Computed values

Crystal & Space group & Method & Remark & Result \\
\hline
CaSbSe$_{2}$F & P4/nmm & PET-MAD-S 1.6+D3(BJ) (machine-learned potential) & without LO-TO splitting & highest optical phonon frequency at Γ 347 cm⁻¹ \\
ordered Ta$_{0.5}$Nb$_{0.5}$Pd$_{3}$ & P$\bar{6}$m2 & r2SCAN & - & cell length a 5.507 angstrom; lattice constant c 4.648 angstrom; mass density 12.41 g/cm^3; mean nearest-neighbour distance 2.736 angstrom \\